Computed values

At the PBE0 level, Cd₂Zn₃Hg₃S₆Se₂ [P1, no. 1] (remark: doubtful: it includes the strain energy of another functional's geometry) shows an energy of mixing from CdZn3S3Se and CdHg3S3Se in the Cm structure of 1.513 meV/atom.